First-principles data

Cd3Mg2Te5 (100) (C2, monoclinic), 15.3 Å slab / DFT-r2SCAN / mean distance to the nearest neighbour: 2.741 Å / distance between the film's outermost nuclei: 15.04 Å / shortest distance between two atoms: 2.609 Å
MgCdZnSe3 (P63mc), (10-10) surface, 7.2 Å film / DFT-HSE06 / mean distance to the nearest neighbour: 2.487 Å / distance between the film's outermost nuclei: 5.487 Å / shortest distance between two atoms: 2.349 Å
FNSr2 (001) (Fd-3m, cubic), 10.6 Å slab / DFT-HSE06 / mean distance to the nearest neighbour: 2.545 Å / distance between the film's outermost nuclei: 8.054 Å / shortest distance between two atoms: 2.464 Å
Rh5Pt2 (I4/mmm), (101) surface, 8.0 Å film / DFT-r2SCAN / mean distance to the nearest neighbour: 2.604 Å / distance between the film's outermost nuclei: 7.260 Å / shortest distance between two atoms: 2.540 Å
Ti4C2SbP (P-6m2), (11-20) surface, 7.9 Å film / DFT-r2SCAN / mean distance to the nearest neighbour: 2.204 Å / distance between the film's outermost nuclei: 7.569 Å / shortest distance between two atoms: 1.998 Å
IO5Sr2 (001) (C2, monoclinic), 5.6 Å slab / DFT-r2SCAN / mean distance to the nearest neighbour: 2.055 Å / distance between the film's outermost nuclei: 3.476 Å / shortest distance between two atoms: 1.847 Å
CaCo4Sn6, (001) film, about 9 Å thick (on the ordered crystal's own axes), with Pb for the outermost Sn / DFT-PBEsol / mean distance to the nearest neighbour: 2.588 Å / height between the outermost atoms: 9.123 Å / distance from a replaced site to the nearest atom of the rest of the film: 2.711 Å
InRu2Ta (110) (Fm-3m, cubic), 4.5 Å slab / DFT-r2SCAN / mean distance to the nearest neighbour: 2.547 Å / distance between the film's outermost nuclei: 3.083 Å / shortest distance between two atoms: 2.456 Å
FeZn2 (110) (I4/mmm, tetragonal), 5.5 Å slab / DFT-r2SCAN / mean distance to the nearest neighbour: 2.557 Å / distance between the film's outermost nuclei: 3.760 Å / shortest distance between two atoms: 2.470 Å
N2O3Zr8 (110) (C2/m, monoclinic), 16.4 Å slab / DFT-r2SCAN / mean distance to the nearest neighbour: 2.227 Å / distance between the film's outermost nuclei: 14.82 Å / shortest distance between two atoms: 2.173 Å
NiRh3 (111) (Pm-3m, cubic), 8.6 Å slab / DFT-PBEsol / mean distance to the nearest neighbour: 2.588 Å / distance between the film's outermost nuclei: 6.382 Å / shortest distance between two atoms: 2.572 Å
Mo4NbSSe9 (Cm, monoclinic), isolated sheet, 2L / r2SCAN+D3(BJ) / mean distance to the nearest neighbour: 2.498 Å / height between the outermost atoms: 9.705 Å / mean spacing of the layers: 6.331 Å
4H-Br2Cd, isolated sheet, 1L nanosheet / HSE06+D3 / mean distance to the nearest neighbour: 2.795 Å / height between the outermost atoms: 3.123 Å / lattice constant a: 4.015 Å
AuBaMg2 (001) (Cmcm, orthorhombic), 4.2 Å slab / DFT-r2SCAN / mean distance to the nearest neighbour: 2.911 Å / distance between the film's outermost nuclei: 2.979 Å / shortest distance between two atoms: 2.778 Å
S6TaW2 (Cm, monoclinic), isolated sheet, 2L / r2SCAN+D3(BJ) / mean distance to the nearest neighbour: 2.411 Å / height between the outermost atoms: 9.209 Å / mean spacing of the layers: 6.082 Å
SeSiU (100) (I4/mmm, tetragonal), 5.8 Å slab / DFT-PBEsol / mean distance to the nearest neighbour: 2.693 Å / distance between the film's outermost nuclei: 4.061 Å / shortest distance between two atoms: 2.368 Å
Ti4AuC2As (P-6m2), (11-20) surface, 4.6 Å film / DFT-r2SCAN / mean distance to the nearest neighbour: 2.200 Å / distance between the film's outermost nuclei: 3.846 Å / shortest distance between two atoms: 1.979 Å
BaZn2 (110) (Imma, orthorhombic), 6.3 Å slab / DFT-PBEsol / mean distance to the nearest neighbour: 2.771 Å / distance between the film's outermost nuclei: 4.888 Å / shortest distance between two atoms: 2.549 Å
PdCo2Ge2 (P4/mbm), (100) surface, 10.2 Å film / DFT-r2SCAN (remark: doubtful) / mean distance to the nearest neighbour: 2.450 Å / distance between the film's outermost nuclei: 8.995 Å / shortest distance between two atoms: 2.397 Å
In3Ni2 (11-20) (P-3m1, trigonal), 6.5 Å slab / DFT-r2SCAN / mean distance to the nearest neighbour: 2.596 Å / distance between the film's outermost nuclei: 4.620 Å / shortest distance between two atoms: 2.528 Å
Mo2Al (P-3m1), (10-11) surface, 4.4 Å film / DFT-r2SCAN / mean distance to the nearest neighbour: 2.482 Å / distance between the film's outermost nuclei: 3.227 Å / shortest distance between two atoms: 2.376 Å
AgNbRb2S4 (010) (Fddd, orthorhombic), 6.8 Å slab / DFT-HSE06 / mean distance to the nearest neighbour: 2.549 Å / distance between the film's outermost nuclei: 5.279 Å / shortest distance between two atoms: 2.262 Å
Al3Ru4W (100) (I4/mmm, tetragonal), 10.6 Å slab / DFT-r2SCAN / mean distance to the nearest neighbour: 2.560 Å / distance between the film's outermost nuclei: 8.633 Å / shortest distance between two atoms: 2.524 Å
Ti2Ni2CuAl5 (P4/mbm), (100) surface, 17.4 Å film / DFT-r2SCAN / mean distance to the nearest neighbour: 2.451 Å / distance between the film's outermost nuclei: 16.54 Å / shortest distance between two atoms: 2.305 Å